{"compound": "amorphous InGaZnO₄ quenched at 270 K/ps", "system": "Zn atom (bonded to 4 O; 2.45 Å from the defect) at an O vacancy holding one H (charge +1; as H on metal; the missing O was bonded to 1 In, 1 Ga and 2 Zn; nearest metals Ga at 1.9 Å, In at 2.2 Å, Zn at 2.3 Å, Zn at 2.5 Å and Zn at 3.6 Å)", "method": "DFT-r2SCAN", "remark": "not checked against measurements; a learned potential made the glass; includes a lasting rearrangement of the glass; without the cell's charged background, about 0.2 eV higher per unit of positive charge; with the core hole its sign may differ", "initial-state Zn 1s binding-energy shift (relative to its element's mean in the defect-free film) [eV]": -0.27, "initial-state Zn 1s binding-energy shift (relative to the same atom without the defect) [eV]": -0.21}